Calculated properties

* amorphous InGaZnO4 of low density (4.75 g/cm³), Ga atom (bonded to 4 O; 3.09 Å from the defect) at an O vacancy holding two H (charge +2; as one H on metal and a hydroxyl; the missing O was bonded to 1 In, 1 Ga and 1 Zn; nearest metals Ga at 1.8 Å, In at 2.1 Å, Zn at 2.6 Å, Ga at 3.1 Å and Zn at 3.8 Å): LAK on r²SCAN geometries (remark: such values missed their lab check; a learned potential made the glass) ⁷¹Ga quadrupole coupling C_Q (eQV_zz/h) 12.1 MHz